{"compound": "InCu7O4", "space_group": "C2/m, monoclinic", "method": "PBE", "lattice parameter along the a axis [Å]": 6.415, "lattice constant b [Å]": 6.056, "c-axis lattice parameter [Å]": 9.219, "ρ_calc [g/cm^3]": 5.861, "mean nearest-neighbour (NN) spacing [Å]": 1.909, "interaxial angle β in the conventional cell [deg]": 99.35}
{"compound": "Co2HfSi2", "space_group": "I4/mmm, tetragonal", "method": "PBEsol", "lattice parameter along the a axis [Å]": 3.689, "c-axis lattice parameter [Å]": 9.523, "ρ_calc [g/cm^3]": 9.032, "mean nearest-neighbour (NN) spacing [Å]": 2.342}